Calculated properties

Task: estimate the r²SCAN result for the scandium indium nitride ScInN$_2$ (space group P4/nmm, No. 129) (+0.75% biaxial strain in the (001) plane).
Answer: a-axis length 3.270 Å, cell length c 9.125 Å, ρ$_{calc}$ 6.392 g/cc, average nearest-neighbour interatomic distance 2.245 Å, minimum first-shell distance around N 2.194 Å and largest N–ligand distance in the first coordination shell 2.325 Å